DFT results

Formula, Functional, Remark, "Energy to add 2 monolayers together from the unstrained bulk metal, per cell with one atom in each [eV]"
Co lattice-matched in-plane to an Al(110) substrate, rev-vdW-DF2, the same calculation in r2SCAN+rVV10 missed its lab check on wetting, 1.00